First-principles data

Sn3S4Se2, atomically thin sheet, +1.5% in-plane uniaxial strain perpendicular to the shortest lattice vector, other dimensions fixed
functional: PBE+D3
ionization energy: 6.22 eV

PtO2, atomically thin sheet
functional: r2SCAN meta-GGA
ionization energy: 7.32 eV

SnSSe, atomically thin sheet
functional: r2SCAN meta-GGA
remark: doubtful
ionization energy: 6.30 eV

Mo2S3Te, sheet
functional: DFT (PBEsol)
ionization energy: 5.38 eV

SnAs2Se2Te2, atomically thin sheet
functional: r2SCAN meta-GGA
remark: doubtful
ionization energy: 4.76 eV

ordered GeS0.5Se0.5, atomically thin sheet
functional: PBE0@PBE
ionization energy: 4.75 eV

Sb2S3, atomically thin sheet
functional: PBE0@PBE
ionization energy: 6.02 eV

CrOBr, sheet
functional: optB86b-vdW
ionization energy: 5.30 eV

LaTe2I2, atomically thin sheet, in the unit cell of HfTe2I2
functional: DFT-LDA
ionization energy: 5.60 eV

WSSe, atomically thin sheet, uniaxial strain of +2% in the sheet plane, transverse to the shortest primitive vector
functional: PBE0@PBE
ionization energy: 5.95 eV

SnO, sheet
functional: WC
ionization energy: 5.34 eV

MoS2, atomically thin sheet, in-plane strain: -2.4%, biaxial
functional: DFT (PBE)
ionization energy: 5.81 eV

AsSbSTe2, atomically thin sheet, in-plane strain: +0.8%, biaxial
functional: r²SCAN+D3(BJ)
remark: doubtful
ionization energy: 5.90 eV

Mn2AsPO6, atomically thin sheet
functional: r²SCAN+rVV10
remark: not the ground state
ionization energy: 4.90 eV

BiSb3Se3Te3, atomically thin sheet, +3% in-plane uniaxial strain perpendicular to the shortest lattice vector, other dimensions fixed
functional: DFT (PBEsol)
remark: doubtful
ionization energy: 5.55 eV

ordered MgI1.25Br0.75, atomically thin sheet, in-plane strain: +4.5%, biaxial
functional: HSE06@PBE
ionization energy: 7.45 eV